HfSiO₄ in I4₁/amd, hydrogen–lanthanum defect pair (Hᵢ–La_Hf), charge -1, spin 1/2, about C1 symmetry, nucleus: O with 1 Si at 1.61 Å, 1 Hf at 2.11 Å and 1 La at 2.34 Å, 2.0 Å from the atom with the most spin | r2SCAN on HSE06 geometries (remark: this charge is never the stable one; in a test radical the isotropic part was over 25% off the all-electron value) | isotropic ¹⁷O hyperfine coupling a: -57.6 MHz | axial ¹⁷O hyperfine coupling b (A∥ = a + 2b): -12.3 MHz
a bilayer of GaSe-type GaInS2 (S-Ga-In-S from the bottom) on PtSe2 in AbC BaaB stacking, sites lettered from the bottom, anions in capitals, strained to a common lattice | HSE06-D3(BJ) on r2SCAN+rVV10 geometries (remark: not checked against measurements; sensitive to the layer spacing, which this method didn't relax) | energy relative to AbC AccA stacking: 0.75 meV per unit cell
amorphous gallium zinc oxide with an atomic Ga:Zn ratio of 5:1, O atom (neighbours Ga at 1.82 Å (which has 4 O), Zn at 1.95 Å (4 O), Ga at 2.01 Å (4 O); 2.88 Å from the defect) at an O vacancy (charge 0; the missing O was bonded to 3 Ga; nearest metals Ga at 1.5 Å, Ga at 1.5 Å, Ga at 2.0 Å, Ga at 3.2 Å and Zn at 3.3 Å) | r2SCAN ΔSCF (remark: not checked against measurements; a learned potential made the glass) | core-level O 1s binding-energy shift (relative to its element's mean in the defect-free film): -0.84 eV
amorphous mixed oxide of indium, gallium and zinc in the atomic proportions 1:4:1, Ga atom (bonded to 4 O; 2.97 Å from the defect) at interstitial H (charge +1; as a hydroxyl; nearest metals Ga at 2.4 Å, Ga at 2.4 Å, Ga at 2.8 Å, Zn at 2.9 Å and Ga at 3.0 Å) | HSE06 on r2SCAN geometries (remark: such values missed their lab check; a learned potential made the glass) | quadrupole coupling C_Q of ⁷¹Ga: 12.2 MHz